Computed values

Ga2Al2SbPAs2 [Aem2] was studied in LDA, where its electron effective mass m* equals 0.14 m_0.
Within PBE, Sr2SCl2 [Ibam] is found to have an electron effective mass m* of 0.46 m_0.
CeOTe [F-43m] was studied in r2SCAN (remark: doubtful), where its electron effective mass m* equals 4.34 m_0.
Within LDA, marcasite-type osmium diantimonide (remark: doubtful: the gap is so narrow that the bands may be inverted) is found to have an electron effective mass m* of 0.66 m_0.